Computed values

reaction AlH(N(CH3)2)2* → Al(N(CH3)2)2* + H* on Al/Co-terminated CoAl(110) by harmonic transition-state theory on RPBE//rev-vdW-DF2 -> log10 of the forward rate constant in s⁻¹ at 200 °C 13.0, log10 of the forward rate constant in s⁻¹ at 300 °C 13.1, log10 of the forward rate constant in s⁻¹ at 400 °C 13.1, log10(k_rev/s⁻¹) at 300 °C, per site at unit coverages 12.2, log10 of the fraction of gas-phase collisions with the surface that lead to reaction at 300 °C 0.0
the reaction Al(dmap)I* → Al(dmap)* + I* on Al-terminated θ-CuAl2(001), dmap: 1-dimethylamino-2-propoxide by harmonic transition-state theory on rev-vdW-DF2 (remark: this method missed its lab check on barriers) -> log10 of the forward rate constant in s⁻¹ at 200 °C 9.4, log10 of the forward rate constant in s⁻¹ at 300 °C 9.9, log10 of the forward rate constant in s⁻¹ at 400 °C 10.3
the reaction O2* → 2 O* on Ru(0001) precovered with 2.9 C2H5 per nm², 1.02 nm² cell by harmonic transition-state theory on rev-vdW-DF2 (remark: this method missed its lab check on clean surfaces' barriers; an adsorbed state may be short-lived; it may split as it lands; the layer rearranges into a higher form than its reference, and a lower one may exist; the search may have missed a lower arrangement of the layer; no saddle, as the path falls straight to the products) -> log10 of the forward rate constant in s⁻¹ at 200 °C 11.1, log10 of the forward rate constant in s⁻¹ at 300 °C 11.6, log10 of the forward rate constant in s⁻¹ at 400 °C 11.8
surface reaction Al(CH3)3(ads) + WF6(ads) → Al(CH3)3F(ads) + WF5(ads) on W(110) by harmonic transition-state theory on optB88-vdW//rev-vdW-DF2 (remark: the same calculation in rev-vdW-DF2 missed its lab check on barriers; an adsorbed state has a lower form, perhaps behind a barrier; no saddle, as the path falls straight to the products; further bonds break past the saddle) -> log₁₀(k_1/s⁻¹), forward step, per site with θ = 1 for each adsorbed reactant, T = 200 °C 13.0, log₁₀(k_1/s⁻¹), forward step, per site with θ = 1 for each adsorbed reactant, T = 300 °C 13.1, log₁₀(k_1/s⁻¹), forward step, per site with θ = 1 for each adsorbed reactant, T = 400 °C 13.1